GaLiP2S6 (space group R3) was studied in DD-r2SCANH with spin-orbit coupling, where its excess of the least direct gap over the band gap by DD-r2SCANH equals 0.18 eV.
The (001) surface of Mn3Fe2As2S (space group I4/mmm) was studied in DFT (r2SCAN), where its surface energy equals 0.5 J/m2.
W2KSbO8 (space group P1) was studied in DFT (r2SCAN), where its energy of formation equals -2.1 eV/atom.
ZnSc2N (space group P4/nmm) was studied in DFT (r2SCAN), where its energy of formation equals -1.1 eV/atom.
In11S16 (space group R-3m) was studied in DFT (r2SCAN), where its logarithmic mean energy of the phonons that couple in r2SCAN equals 24.4 meV and its product of λ and the phonons' mean square energy in r2SCAN equals 146 meV².
Y3CaO2N2 (space group I4/mmm) was studied in DFT (r2SCAN), where its bulk modulus equals 155 GPa.
AgOsMg2 (space group Fm-3m) was studied in DFT (r2SCAN), where its density equals 8.99 g/cm³, its energy above competing phases equals 366 meV/atom, its cohesive energy equals 3.39 eV/atom and its states at Fermi level equals 0.49 per eV per atom.
Ba3Al3Ge2Si (space group P-62m) was studied in r2SCAN+rVV10, where its density equals 4.40 g/cm³, its energy above competing phases equals 1 meV/atom, its cohesive energy equals 3.98 eV/atom and its states at Fermi level equals 0.45 per eV per atom.
InAgTe2 (space group R3m) (temperature: 300, bands: hse06, doping: 20) was studied in r2SCAN's bands fitted to HSE06's (with spin-orbit coupling), where its band gap of the bands used, in HSE06 with spin-orbit coupling, negative for an overlap equals -0.01 eV.
Within DFT (r2SCAN), Sc3SiTe2 (01-12) (space group P-3m1) is found to have a work function of 3.6 eV.
Within DFT (r2SCAN), inverse Heusler GaCoFe2 (210) is found to have a work function of 4.3 eV.
Within DFT (r2SCAN), Ga2LaN3 (110) (space group Cmc2_1) is found to have an ionization energy of 3.4 eV.
Within hybrid DFT (HSE06), alpha-GaAgO2 (space group R-3m) is found to have a theoretical least direct gap of 3.42 eV. Measurements on GaAgO2 (β, cristobalite structure, Pna21) find a band gap of 2.18 eV.
wurtzite GaP (space group P63mc) (temperature: 900, bands: hse06, carriers: electrons, doping: 19) was studied in phonons at Γ and the response to a field (r2SCAN), where its static permittivity, as AMSET was given it equals 11.1 and its polar phonon's effective energy equals 49 meV.
Within DFT (r2SCAN), TaScO4 (space group P2_1/c) is found to have a density of 6.76 g/cm³ and a cohesive energy of 7.35 eV/atom.
Within DFT (r2SCAN), r-BN (space group R3m) is found to have a static permittivity of 5. In the lab, BN (phase not stated) shows a static permittivity of 4 (ceramic, at 1 MHz).